First-principles data

| formula | symmetry | system | functional | remark | result |
|---|---|---|---|---|---|
| trigonal GeSi<sub>2</sub> | #164 | - | GFN1-xTB (tight binding) | - | hole mass (harmonic mean over directions) 0.230 m_e |
| tetragonal Li<sub>5</sub>MoNAs<sub>2</sub> | #123 | - | DFT (PBEsol) | - | volume 13 Å³ per atom |
| monoclinic Mg<sub>6</sub>TeS<sub>2</sub>Se<sub>3</sub> | #5 | - | PET-OMAD-S (machine-learned potential) | without LO-TO splitting | highest zone-center phonon 324 cm⁻¹ |
| rhombohedral Al<sub>2</sub>AsSb | #160 | biaxial ε<sub>∥</sub> = -2%, (11-20) plane | TPSS | - | volume 26 Å³ per atom |
| ZrS2 | - | sheet | SevenNet-0+D3(BJ) (machine-learned potential) | - | lowest optical phonon at the zone centre (negative if imaginary) 166.5 cm⁻¹ |
| monoclinic GeSi<sub>3</sub>O<sub>8</sub> | #5 | - | HSE03 | - | calculated band gap 6.1 eV |
| trigonal In<sub>6</sub>PAs<sub>3</sub>Sb<sub>2</sub> | #156 | - | PET-MAD-S 1.6 (machine-learned potential) | - | lowest optical phonon at the zone centre (negative if imaginary) 25.78 cm⁻¹ |
| YGaAl2N4 | P-42m | - | WC | - | calculated band gap 1.8 eV |
| rhombohedral Pd<sub>3</sub>Bi<sub>2</sub>Te<sub>2</sub> | #166 | - | SevenNet-l3i5 (machine-learned potential) | without LO-TO splitting | highest zone-center phonon 219 cm⁻¹ |
| ferruccite (NaBF<sub>4</sub>) | - | biaxial ε<sub>∥</sub> = +2%, (001) plane | r2SCAN meta-GGA | - | calculated band gap 8.6 eV |
| monoclinic Pt<sub>3</sub>Co<sub>5</sub>Si<sub>8</sub> | #8 | - | r2SCAN meta-GGA | doubtful: it includes the strain energy of another functional's geometry | formation energy -0.5 eV per atom |
| trigonal Pb<sub>3</sub>HfZr<sub>2</sub>Se<sub>9</sub> | #156 | - | MACE-MPA-0 (machine-learned potential) | - | formation energy -0.9 eV per atom |
| tetragonal MnFePdNi | #99 | - | DFT-LDA | - | magnetic moment 1.8 μB per atom |
| tetragonal Sc<sub>5</sub>GaN<sub>6</sub> | #123 | - | PET-OMat-S+D3(BJ) (machine-learned potential) | - | lowest optical phonon at the zone centre (negative if imaginary) -42.78 cm⁻¹ |
| orthorhombic SnPbSTe | #31 | biaxial ε<sub>∥</sub> = -1%, (010) plane | r²SCAN+rVV10 | - | calculated smallest direct gap 0.856 eV |
| CaMg2As2 | P-3m1 | - | DFT (PBEsol) | - | static dielectric constant 16 |